r2SCAN gives an interstitial Ni solute atom in amorphous Si:H with c_H = 10 at.% (defect charge 0, energetically preferred site of each cell, arithmetic mean over cells) (remark: this method missed its lab check; a learned potential made the glass) a d_NN of Ni of 2.01 Å.

r2SCAN gives an extra Ni atom in amorphous Y2Si2O7 (charge +2, mean over cells' lowest sites) (remark: this method missed its lab check; a learned potential made the glass) a d_NN of Ni of 1.98 Å.